Computed values

clean Cu(111) surface, reaction Ru(chd)(CO)3 → Ru(chd)(CO)2* + CO* (Ru(chd)(CO)3 = tricarbonyl(1,3-cyclohexadiene)ruthenium) at a full inhibitor layer of pyridine (bound by pyridine → C5H4N* + ½ H2; 4.7 per nm²), less one molecule per cell,, 1.48 nm² periodic slab model / r2SCAN+rVV10 (remark: not checked against measurements; an unconfirmed saddle; the inhibitors move aside, over an unknown barrier) / transition-state energy (relative to the separated reactants) 0.63 eV / activation barrier (from the adsorbed state) 1.30 eV / shift of the transition-state energy by the inhibitor (inhibited less uninhibited surface, each at its best site) 1.68 eV
bare TiN(100), (1,3-cyclohexadiene)(p-cymene)ruthenium adsorbed on a full inhibitor layer of butanethiol (bound by BuSH → C4H9S* + ½ H2; 5.6 per nm²), less one molecule per cell,, 1.78 nm² cell, gas at 10 Pa / transition-state theory on rev-vdW-DF2//r2SCAN+rVV10 (remark: not checked against measurements; the reference layer relaxed to a lower form; with estimated vibrations) / log10 of the equilibrium fractional coverage by the intact molecule, ignoring reactions (250 °C) -10.0
bare amorphous HfO₂ substrate, tricarbonyl(trimethylenemethane)ruthenium adsorbed on a full inhibitor layer of aniline (bound by aniline → C6H6N* + H*; 1.7 per nm²), 1.19 nm² periodic slab model / transition-state theory on ωB97M-V//r2SCAN+rVV10 (remark: not checked against measurements; one patch of a glass that a learned potential made; with estimated vibrations) / Arrhenius activation energy of molecular desorption (250 °C) 0.72 eV / log10 of the rate constant of molecular desorption in s⁻¹ (150 °C) 8.9 / log10 of the rate constant of molecular desorption in s⁻¹ (250 °C) 10.6 / log10 of the rate constant of molecular desorption in s⁻¹ (350 °C) 11.7
bare Ru(0001), reaction Ru(EtCp)2 → C14H17Ru* + H* (by C-H scission; Ru(EtCp)2 = bis(ethylcyclopentadienyl)ruthenium) at a full inhibitor layer of butyl(dimethylamino)dimethylsilane (bound by SiMe2(nBu)(NMe2) → SiC8H20N* + ½ H2; 1.9 per nm²), less one molecule per cell,, 1.57 nm² cell / rev-vdW-DF2//r2SCAN+rVV10 (remark: not checked against measurements; the inhibitors move aside, over an unknown barrier) / reaction energy (from the separated reactants to the adsorbed products) -2.44 eV
methylated amorphous SiO2 (a model of SiOCH), with 2.8 Si-CH3 and 1.4 OH per nm², carrying the product of O-H* + Mo(cht)(CO)3 → O-Mo(CO)3(cht·H)*, H2 adsorbed, 1.45 nm² cell / r2SCAN+rVV10 (remark: one patch of a glass that a learned potential made; the precursor's own reaction is doubtful; the slab may have a lower form) / shortest distance from the molecule's H to the surface's H 2.37 Å / net Bader charge of the adsorbed molecule 0.00 e
clean W(110) surface, H2 adsorbed on a full inhibitor layer of (dimethylamino)trimethylsilane (bound by SiMe3(NMe2) → SiC5H14N* + ½ H2; 2.0 per nm²), 1.48 nm² periodic slab model / r2SCAN+rVV10 / shortest distance from the molecule's H to the surface's H 2.53 Å / net Bader charge of the adsorbed molecule 0.00 e
amorphous Al2O3 with 7.2 F per nm², bis(cyclopentadienyl)ruthenium adsorbed, 1.11 nm² cell / transition-state theory on ωB97M-V//r2SCAN+rVV10 (remark: not checked against measurements; one patch of a glass that a learned potential made; the slab has a lower form) / Arrhenius activation energy of molecular desorption (250 °C) 0.94 eV / log10 of the rate constant of molecular desorption in s⁻¹ (150 °C) 5.4 / log10 of the rate constant of molecular desorption in s⁻¹ (250 °C) 7.6 / log10 of the rate constant of molecular desorption in s⁻¹ (350 °C) 9.0 / log10 of the rate constant of molecular desorption in s⁻¹ (450 °C) 10.0
amorphous Si₃N₄ with surface densities of 4.3 NH₂ and 4.3 NH per nm², HfCl4 adsorbed on a full inhibitor layer of octylphosphonic acid (bound by OctPO3H2 + NH2* → PC8H18O3* + NH3; 4.3 per nm²), 1.16 nm² periodic slab model / r2SCAN+rVV10 (remark: one patch of a glass that a learned potential made; the slab has a lower form) / shortest distance from the molecule's Hf to an inhibitor's H 3.24 Å / height of the precursor's Hf above the undisturbed layer's top heavy atom 0.2 Å / net Bader charge of the adsorbed molecule 0.01 e